Li3PSe3S (Cm) was studied in HSE06 hybrid DFT, where its mean distance between the phosphorus site and the 4 closest atoms equals 2.170 Å.

Al2InAs2P (Pm) was studied in r2SCAN meta-GGA, where its mean distance between the phosphorus site and the 4 closest atoms equals 2.472 Å.

MnRuP4 (P2/m) was studied in DFT (PBEsol), where its mean distance between the phosphorus site and the 4 closest atoms equals 2.298 Å.

Within r2SCAN meta-GGA, Al3InN3P (Pm) is found to have a mean distance between the phosphorus site and the 4 closest atoms of 2.328 Å.

AgSn2P3 (Cc) was studied in DFT (PBEsol), where its mean distance between the phosphorus site and the 4 closest atoms equals 2.510 Å.

Within r2SCAN meta-GGA, Hg3PClI2 (Pm) is found to have a mean distance between the phosphorus site and the 4 closest atoms of 2.450 Å.